DFT results

transition-state theory on ωB97M-V//r²SCAN+rVV10 run on amorphous Al2O3 with 7.2 OH/nm², reaction O-H* + Ru(tmm)(CO)3 → O-Ru(CO)3(tmm·H)* (Ru(tmm)(CO)3 = tricarbonyl(trimethylenemethane)ruthenium) at a full inhibitor layer of acetic acid (bound by AcOH + OH* → C2H3O2* + H2O; 5.4 per nm²), less one molecule per cell,, 1.11 nm² surface unit cell, gas-phase pressure of 10 Pa (remark: not checked against measurements; one patch of a glass that a learned potential made; the reference layer relaxed to a lower form; the slab has a lower form; with estimated vibrations) finished: log10 of the rate constant from the adsorbed state in s⁻¹ at 250 °C = -4.2
transition-state theory on HSE06-D3(BJ)//r²SCAN+rVV10 run on amorphous HfO2 with 6.7 OH/nm², reaction WF6 → WF5* + F*, 1.19 nm² surface unit cell, gas-phase pressure of 10 Pa (remark: r2SCAN+rVV10 missed its lab check on sticking probabilities; a higher saddle may lie on the way; includes a rearrangement of the surface; one patch of a glass that a learned potential made; other bonds change too) finished: log10 of the rate constant from the adsorbed state in s⁻¹ at 250 °C = 6.3
transition-state theory on optB88-vdW//r²SCAN+rVV10 run on clean (0001) facet of Ru, reaction Ru(tmm)(CO)3 → C7H5O3Ru* + H* (by C-H scission; Ru(tmm)(CO)3 = tricarbonyl(trimethylenemethane)ruthenium) at a full inhibitor layer of ethanol (bound by EtOH → C2H5O* + ½ H2; 5.7 per nm²), less one molecule per cell,, 1.57 nm² surface unit cell, gas-phase pressure of 10 Pa (remark: not checked against measurements; the inhibitors move aside, over an unknown barrier; with estimated vibrations) finished: log10 of the rate constant from the adsorbed state in s⁻¹ at 250 °C = 4.9
transition-state theory on rev-vdW-DF2//r²SCAN+rVV10 run on amorphous SiO2 with 4.1 OH/nm², reaction O-H* + RuCp2 → O-Ru(C5H5)* + CpH (RuCp2 = bis(cyclopentadienyl)ruthenium) at a full inhibitor layer of trimethoxy(propyl)silane (bound by Si(nPr)(OMe)3 + H* → SiC5H13O2* + CH4O; 2.8 per nm²), 1.45 nm² surface unit cell, gas-phase pressure of 10 Pa (remark: not checked against measurements; from a constrained structure, not a true saddle; one patch of a glass that a learned potential made; the slab has a lower form; with estimated vibrations) finished: log10 of the rate constant from the adsorbed state in s⁻¹ at 250 °C = -42.8
transition-state theory on rev-vdW-DF2//r²SCAN+rVV10 run on amorphous Ta2O5 with 4.7 OH/nm², reaction [C6H5N]H* + Ru(EtCp)2 → [C6H5N]Ru(EtCp)* + EtCpH (Ru(EtCp)2 = bis(ethylcyclopentadienyl)ruthenium) at a full inhibitor layer of aniline (bound by aniline + OH* → C6H6N* + H2O; 3.9 per nm²), less one molecule per cell,, 1.27 nm² surface unit cell, gas-phase pressure of 10 Pa (remark: not checked against measurements; crowded by its periodic images; one patch of a glass that a learned potential made; the slab has a lower form; with estimated vibrations) finished: log10 of the rate constant from the adsorbed state in s⁻¹ at 250 °C = -14.1
transition-state theory on optB88-vdW//r²SCAN+rVV10 run on bare TiN(100), reaction MoCp2H2 → MoH2(C5H5)* + C5H5* (MoCp2H2 = bis(cyclopentadienyl)dihydridomolybdenum) at a full inhibitor layer of butanethiol (bound by BuSH → C4H9S* + ½ H2; 5.6 per nm²), 1.78 nm² cell, gas at 10 Pa (remark: not checked against measurements; from a constrained structure, not a true saddle; the inhibitors move aside, over an unknown barrier; the reference layer relaxed to a lower form; with estimated vibrations) finished: log10 of the rate constant from the adsorbed state in s⁻¹ at 250 °C = -64.1
transition-state theory on rev-vdW-DF2//r²SCAN+rVV10 run on bare Cu(111), reaction [C4H10N]* + HfCl4 → Cl* + [C4H10N]HfCl3 at a full inhibitor layer of butylamine (bound by BuNH2 → C4H10N* + ½ H2; 6.1 per nm²), 1.48 nm² cell, gas at 10 Pa (remark: not checked against measurements; from a constrained structure, not a true saddle; with estimated vibrations) finished: log10 of the rate constant from the adsorbed state in s⁻¹ at 250 °C = -14.3
transition-state theory on ωB97M-V//r²SCAN+rVV10 run on a-Si3N4 with 4.3 NH2/nm² and 4.3 NH/nm², reaction N-[C2H6ClSi]* + HfCl4 → N-HfCl3* + [C2H6ClSi]Cl at a full inhibitor layer of dichlorodimethylsilane (bound by SiMe2Cl2 + H* → SiC2H6Cl* + HCl; 2.6 per nm²), less one molecule per cell,, 1.16 nm² surface unit cell, gas-phase pressure of 10 Pa (remark: not checked against measurements; an unconfirmed saddle; its edge-sharing tetrahedra may be unusually reactive; one patch of a glass that a learned potential made; the slab has a lower form; with estimated vibrations) finished: log10 of the rate constant from the adsorbed state in s⁻¹ at 250 °C = -19.8
transition-state theory on optB88-vdW//r²SCAN+rVV10 run on clean (110) facet of W, reaction [C2H5S]* + HfCp(NMe2)3 → NMe2* + [C2H5S]Hf(C5H5)(NMe2)2 (HfCp(NMe2)3 = (cyclopentadienyl)tris(dimethylamido)hafnium) at a full inhibitor layer of diethyl sulfide (bound by Et2S → C2H5S* + C2H5*; 2.7 per nm²), 1.48 nm² surface unit cell, gas-phase pressure of 10 Pa (remark: not checked against measurements; from a constrained structure, not a true saddle; with estimated vibrations) finished: log10 of the rate constant from the adsorbed state in s⁻¹ at 250 °C = -18.1
transition-state theory on rev-vdW-DF2//r²SCAN+rVV10 run on 2×1-reconstructed Si(100) with both atoms of each dimer terminated by one H apiece, reaction Si-H* + TiI4 → Si-TiI3* + HI, 1.18 nm² surface unit cell, gas-phase pressure of 10 Pa (remark: this method missed its lab check on sticking probabilities; with estimated vibrations) finished: log10 of the rate constant from the adsorbed state in s⁻¹ at 250 °C = -3.2
transition-state theory on rev-vdW-DF2//r²SCAN+rVV10 run on clean (110) facet of Mo, reaction MoCp2H2 → C10H11Mo* + H* (by C-H scission; MoCp2H2 = bis(cyclopentadienyl)dihydridomolybdenum), 1.12 nm² surface unit cell, gas-phase pressure of 10 Pa (remark: this method missed its lab check on sticking probabilities; the adsorbed molecule has a nearly broken bond; with estimated vibrations) finished: log10 of the rate constant from the adsorbed state in s⁻¹ at 250 °C = 9.7
transition-state theory on optB88-vdW//r²SCAN+rVV10 run on hydroxylated monoclinic ZrO2(-111) with 4.5 bridging OH nm⁻², reaction [C4H9S]* + HfCl4 → Cl* + [C4H9S]HfCl3 at a full inhibitor layer of butanethiol (bound by BuSH + OH* → C4H9S* + H2O; 3.0 per nm²), less one molecule per cell,, 1.33 nm² surface unit cell, gas-phase pressure of 10 Pa (remark: not checked against measurements; from a constrained structure, not a true saddle; the products lie above the transition state; the top may be a constrained point on the way into the layer; with estimated vibrations) finished: log10 of the rate constant from the adsorbed state in s⁻¹ at 250 °C = -2.0
transition-state theory on HSE06-D3(BJ)//r²SCAN+rVV10 run on amorphous Si2N2O with surface coverages of 1.7 nm⁻² for NH2, 3.4 nm⁻² for OH and 3.4 nm⁻² for NH, reaction O-H* + GeCl4 → O-GeCl3* + HCl, 1.18 nm² surface unit cell, gas-phase pressure of 10 Pa (remark: r2SCAN+rVV10 missed its lab check on sticking probabilities; includes a surface proton's move; its edge-sharing tetrahedra may be unusually reactive; one patch of a glass that a learned potential made; the slab has a lower form; with estimated vibrations) finished: log10 of the rate constant from the adsorbed state in s⁻¹ at 250 °C = 5.2
transition-state theory on optB88-vdW//r²SCAN+rVV10 run on amorphous WO3 with 4.1 OH per nm² (a model of tungsten's native oxide), reaction Ru(tmm)(CO)3 → Ru(tmm)(CO)2* + CO (Ru(tmm)(CO)3 = tricarbonyl(trimethylenemethane)ruthenium) at a full inhibitor layer of butylphosphonic acid (bound by BuPO3H2 + OH* → PC4H10O3* + H2O; 1.4 per nm²), 1.46 nm² cell, gas at 10 Pa (remark: not checked against measurements; an unconfirmed saddle; one patch of a glass that a learned potential made; with estimated vibrations) finished: log10 of the rate constant from the adsorbed state in s⁻¹ at 250 °C = -2.7
transition-state theory on HSE06-D3(BJ)//r²SCAN+rVV10 run on amorphous MoO3 with 4.1 OH/nm² (model of the native oxide on Mo), reaction O-H* + RuO4 → O-RuO3(OH)*, 1.46 nm² surface unit cell, gas-phase pressure of 10 Pa (remark: r2SCAN+rVV10 missed its lab check on sticking probabilities; an upper limit; from a constrained structure, not a true saddle; one patch of a glass that a learned potential made; with estimated vibrations) finished: log10 of the rate constant from the adsorbed state in s⁻¹ at 250 °C = 2.5
transition-state theory on optB88-vdW//r²SCAN+rVV10 run on bare C54-TiSi2(001), reaction [C6H6N]* + Ru(tmm)(CO)3 → [C6H6N]Ru(tmm)(CO)2* + CO (Ru(tmm)(CO)3 = tricarbonyl(trimethylenemethane)ruthenium) at a full inhibitor layer of aniline (bound by aniline → C6H6N* + H*; 4.5 per nm²), less one molecule per cell,, 1.57 nm² cell, gas at 10 Pa (remark: not checked against measurements; from a constrained structure, not a true saddle; the slab has a lower form; with estimated vibrations) finished: log10 of the rate constant from the adsorbed state in s⁻¹ at 250 °C = -20.0